- Zr15C11NO3 (Cm): DFT (r2SCAN) lattice constant a 5.747 Å, lattice constant b 9.955 Å, lattice constant c 13.63 Å
- cubic NbVMo₂ (Fm-3m, cubic), (110) facet, film thickness 8.8 Å: PET-MAD-S 1.6 (machine-learned potential) surface energy 2.61 J/m2
- alpha-quartz SiO2 (P3221), Re substituting for Si, 1 in 9: DFT-LDA (remark: doubtful: differences from other cells or methods may come from unequal k-meshes, smearings or other settings) largest spin moment on one atom 0.736 μB
- cubic Ti₃SnC (Pm-3m, cubic): DFT (PBEsol) volume 14.8 Å³/atom
- monoclinic Pb₅CdS₆ (C2/m, monoclinic), (100) facet, film thickness 10.1 Å: DFT (r2SCAN) electron affinity 4.37 eV
- cubic TaMn₄Rh (F-43m, cubic), Ni(Rh), substituted fraction x = 1/4: PET-OMat-S (machine-learned potential) substitution energy 0.63 eV
- Pt3Pd2Zn4 (P-3m1), (0001) surface, 8.0 Å film: DFT (PBEsol) surface energy 1.73 J/m2
- hexagonal LuPtP (P-6m2, hexagonal), (11-20) facet, film thickness 4.1 Å: DFT (PBEsol) surface energy 1.66 J/m2
- rhombohedral cadmium metastannate, Ru(Cd), substituted fraction x = 1/8: DD-RSH-CAM calculated widest gap near the Fermi level 2.369 eV, calculated gap between filled and empty levels 1.389 eV, net spin moment of the cell 0.000 μB, largest spin moment on one atom 0.000 μB [measured: undoped CdSnO3 (ilmenite, R-3): band gap 3.07 eV]
- Nb6C5N (P-31m): PET-OMat-S (machine-learned potential) bulk modulus 284 GPa
- hexagonal Sc₃Cu₂Zn₃ (P-62m, hexagonal), Ga(Zn), substituted fraction x = 1/9: DFT (PBEsol) density of states within about 0.4 eV of the Fermi level 0.783 states/eV per atom
- γ-manganese dioxide (C2/m, monoclinic), (001) facet, film thickness 19.6 Å: DFT-LDA (remark: not the ground state) electron affinity 6.92 eV [measured: MnO2 (β, P42/mnm): electron affinity 5.29 eV (pyrolytic, n-type, high vacuum after heat treatment)]
- monoclinic Zn₃Al₂Si₃N₈ (Pm, monoclinic), C(N) (site 7 of 8), 12.5% C substitution: DFT-LDA density of states within about 0.4 eV of the Fermi level 0.126 states/eV per atom
- trigonal Sc₆PtTe₂ (P31m, trigonal), Scᵢ⁰, 27-atom simulation cell: r2SCAN+SOC density of states within about 0.4 eV of the Fermi level 0.885 states/eV per atom
- monoclinic In₃Ga₂P₄As (Cm, monoclinic), Cuᵢ⁰, 30-atom cell, chemical potentials of the pure elements: AM05 (remark: doubtful: it includes the strain energy of another functional's geometry) formation energy 1.43 eV
- tetragonal Ca₄YIn₅ (P4/mmm, tetragonal), (110) facet, film thickness 10.7 Å: DFT-LDA (remark: doubtful: it includes the strain energy of another functional's geometry) surface energy 0.87 J/m2
- tetragonal Ni₂InO₄ (I4₁/amd, tetragonal), H(O), substituted fraction x = 1/16: hybrid DFT (HSE06) (remark: doubtful: it includes the strain energy of another functional's geometry) substitution energy 1.37 eV
- monoclinic Sb₃As₅Te₆ (Pm, monoclinic): MACE-MPA-0 (machine-learned potential) shear modulus (Hill average) 16.85 GPa, Young's modulus (Hill average) 43.53 GPa, highest zone-centre vibration of the computed cell 187.3 cm⁻¹, Poisson's ratio (Hill average) 0.292, longitudinal speed of sound in a polycrystal 3.040 km/s, transverse speed of sound in a polycrystal 1.648 km/s
- Pt3Ag (R-3m), (11-20) surface, 4.1 Å film: DFT (r2SCAN) density of states within about 0.2 eV of the Fermi level 1.542 states/eV per atom
- orthorhombic WIrCo₂ (Cmcm, orthorhombic), (010) facet, film thickness 8.9 Å: DFT (r2SCAN) density of states within about 0.2 eV of the Fermi level 0.610 states/eV per atom, spin polarisation near the Fermi level -5.61 %, largest spin moment on one atom 1.301 μB
- Nb5Ru3 (P4/mmm), (110) surface, 11.2 Å film: hybrid DFT (HSE06) (remark: doubtful: it includes the strain energy of another functional's geometry) surface energy 2.35 J/m2
- tetragonal WRhNi₂ (P4/mmm, tetragonal): DFT (r2SCAN) lattice constant a 3.685 Å, lattice constant c 3.695 Å, density 13.38 g/cm³, mean distance to the nearest neighbour 2.606 Å, mean distance from W to its 12 nearest neighbours 2.608 Å
- tetragonal Ag₄Cu (P4/nmm, tetragonal), (100) facet, film thickness 7.1 Å: DFT (r2SCAN) density of states within about 0.2 eV of the Fermi level 0.282 states/eV per atom
- trigonal Cu₂HfP₂ (P-3m1, trigonal): DFT (PBEsol) density of states within about 0.4 eV of the Fermi level 0.159 states/eV per atom